Calculated properties

* wurtzite AlN [P63mc], Ge on Al's site next to Si on Al's site, charge -1, spin 1/2, about Cs symmetry, nucleus: N with 1 Si at 1.68 Å and 2 Al at 1.84 Å, 2.62 Å from the atom with the most spin: r2SCAN on HSE06 geometries (remark: this charge is never the stable one; in a test radical the isotropic part was over 25% off the all-electron value) isotropic ¹⁴N hfcc 34.5 MHz, ¹⁴N anisotropic hyperfine constant b (A∥ = a + 2b) 3.62 MHz
* wurtzite GaN [P63mc], Pt on Ga's site, charge +1, spin 1, about Cs symmetry, nucleus: N with 3 Ga at 1.95 to 1.96 Å and 1 Pt at 2.11 Å, 2.11 Å from the atom with the most spin: PBEsol on HSE06 geometries (remark: the ground state is unsure) isotropic ¹⁴N hfcc 14.9 MHz, ¹⁴N anisotropic hyperfine constant b (A∥ = a + 2b) 5.73 MHz, ¹⁴N NQCC 1.21 MHz, net spin within the atom's Voronoi cell 0.308 electrons